formula	case	functional	remark	reaction energy with each species adsorbed separately [eV]
breakup of surface-bound CCHCHCHC into adsorbed CHCHCHC and a C adatom on the (0001) face of ruthenium already carrying 3.9 nitrogen atoms per square nanometer	1.02 nm² surface supercell	rev-vdW-DF2	not checked against measurements; the layer rearranges into a higher form than its reference, and a lower one may exist; the search may have missed a lower arrangement of the layer	1.09
the reaction Rh(cyclo[CH2CH2CHCHCH2CHCHCH])(Cp)* → Rh(Cp)* + cyclo[CH2CH2CHCHCH2CHCHCH]* on Rh(111)	-	RPBE//rev-vdW-DF2	this method puts whole depositions too far uphill; a bond is so stretched that an adsorbate may be little more than its pieces	-0.64